Q: What does HSE give for the BaN6(010) surface (P21/m) (4.3 Å slab)?
A: The mean nearest-neighbour distance is 1.386 angstrom, the geometric slab thickness excluding atomic radii is 3.149 angstrom and the separation of the closest pair of atoms is 1.157 angstrom.

Task: estimate the GGA-PBEsol result for the (10-10) surface of UPdGa (P-62m) (11.7 Å film).
Answer: mean nearest-neighbour distance 2.665 angstrom, geometric slab thickness excluding atomic radii 10.20 angstrom and separation of the closest pair of atoms 2.573 angstrom

Q: What does GGA-PBEsol give for the Nd2CN2O2(11-20) surface (P-3m1) (3.8 Å slab)?
A: The mean nearest-neighbour distance is 1.762 angstrom, the geometric slab thickness excluding atomic radii is 1.949 angstrom and the separation of the closest pair of atoms is 1.234 angstrom.

Q: What does r²SCAN give for the Zr6PdSe2(10-10) surface (P-62m) (12.9 Å slab)?
A: The mean nearest-neighbour distance is 2.761 angstrom, the geometric slab thickness excluding atomic radii is 11.33 angstrom and the separation of the closest pair of atoms is 2.623 angstrom.

Task: estimate the HSE result for the (110) surface of ZrTiO4 (I41md) (9.4 Å film).
Answer: mean nearest-neighbour distance 1.882 angstrom, geometric slab thickness excluding atomic radii 9.028 angstrom and separation of the closest pair of atoms 1.792 angstrom

Task: estimate the r²SCAN result for the (0001) surface of C40 TiSi2 (P6222) (4.4 Å film).
Answer: mean nearest-neighbour distance 2.477 angstrom, geometric slab thickness excluding atomic radii 2.225 angstrom and separation of the closest pair of atoms 2.448 angstrom

Task: estimate the r2SCAN+D3(BJ) result for a sheet of TiS5 (Cmcm) (2 layers).
Answer: mean nearest-neighbour distance 2.250 angstrom, thickness excluding van der Waals radii 11.19 angstrom and average interlayer spacing 6.400 angstrom

Task: estimate the HSE result for the MgZnSe2(110) surface (Pna21) (10.7 Å slab).
Answer: mean nearest-neighbour distance 2.459 angstrom, geometric slab thickness excluding atomic radii 10.71 angstrom and separation of the closest pair of atoms 2.345 angstrom

Q: What does r²SCAN give for the Ti3Ir(010) surface (Immm) (4.4 Å slab)?
A: The mean nearest-neighbour distance is 2.522 angstrom, the geometric slab thickness excluding atomic radii is 2.638 angstrom and the separation of the closest pair of atoms is 2.446 angstrom.

Q: What does r²SCAN give for the Ca3PdNi(010) surface (P21/m) (4.2 Å slab)?
A: The mean nearest-neighbour distance is 2.702 angstrom, the geometric slab thickness excluding atomic radii is 3.025 angstrom and the separation of the closest pair of atoms is 2.201 angstrom.

Task: estimate the r²SCAN result for the MgMnCu2S4(100) surface (I-42m) (10.6 Å slab).
Answer: mean nearest-neighbour distance 2.243 angstrom, geometric slab thickness excluding atomic radii 10.91 angstrom and separation of the closest pair of atoms 2.113 angstrom

Q: What does r²SCAN give for the Ti7Rh(010) surface (Immm) (11.2 Å slab)?
A: The mean nearest-neighbour distance is 2.662 angstrom, the geometric slab thickness excluding atomic radii is 9.185 angstrom and the separation of the closest pair of atoms is 2.528 angstrom.

Task: estimate the r²SCAN result for the HfPtPd2(100) surface (I4/mmm) (7.9 Å slab).
Answer: mean nearest-neighbour distance 2.713 angstrom, geometric slab thickness excluding atomic radii 5.956 angstrom and separation of the closest pair of atoms 2.674 angstrom

Task: estimate the GGA-PBEsol result for a (001)-oriented film of Y3Cu2Zn4 (about 8 Å thick, orientation given in the ordered crystal's axes, with lanthanum in place of the outermost yttrium).
Answer: mean nearest-neighbour distance 2.651 angstrom, thickness excluding van der Waals radii 5.570 angstrom and shortest interatomic distance between a substituted site and the remainder of the film 2.997 angstrom

Q: What does HSE give for the (010) surface of Al5P4As (Cm) (3.9 Å film)?
A: The mean nearest-neighbour distance is 2.297 angstrom, the geometric slab thickness excluding atomic radii is 2.658 angstrom and the separation of the closest pair of atoms is 2.283 angstrom.

Task: estimate the r²SCAN result for the YScCu(110) surface (I4mm) (7.0 Å slab).
Answer: mean nearest-neighbour distance 2.762 angstrom, geometric slab thickness excluding atomic radii 4.869 angstrom and separation of the closest pair of atoms 2.669 angstrom